Computed values

According to DFT (r2SCAN), FLaS in P63/mmc has a La-projected ⟨ωph⟩ of 121 cm-1, a S-projected ⟨ωph⟩ of 201 cm-1 and a F-projected ⟨ωph⟩ of 278 cm-1.